Calculated properties

Crystal & Space group & Case & Method & Remark & Isotropic hyperfine constant a(²⁹Si) [MHz] & ²⁹Si anisotropic HFCC A$_{aniso}$ (A∥ = A$_{iso}$ + 2A_aniso) [MHz] \\
\hline
diamond cubic silicon & Fd$\bar{3}$m, #227 & iridium in an interstitial position, charge 0, spin 1/2, about Cs symmetry, nucleus: Si with 4 Si at 2.33 to 2.37 Å, 2.33 Å from the atom with the most spin & PBEsol on HSE06 geometries & the isotropic part lacks core polarization & 5.62 & 0.39 \\